Calculated properties

1. wurtzite AlN in P63mc, P on Al's site, charge -1, spin 1/2, about Cs symmetry, nucleus: Al with 4 N at 1.88 to 1.90 Å, 5.03 Å from the atom with the most spin, mean of 2 alike: hybrid DFT (HSE06) (remark: this charge is never the stable one) ²⁷Al quadrupolar coupling constant 1.60 MHz, asymmetry parameter η 0.48, N↑ − N↓ in the atom's Voronoi cell 0.003 electrons, net s-electron spin within the atom's projector augmented-wave sphere 0.001 electrons, N_p↑ − N_p↓ in the atom's PAW sphere 0.001 electrons
2. corundum (Al2O3), Zn_Al, charge +1, spin 1, about C3 symmetry, nucleus: Al with 6 O at 1.84 to 1.98 Å, 1.9 Å from the atom with the most spin, mean of 3 alike: DD-PBE0 on HSE06 geometries (remark: the sign means little, as η is near 1) ²⁷Al quadrupolar coupling constant -2.47 MHz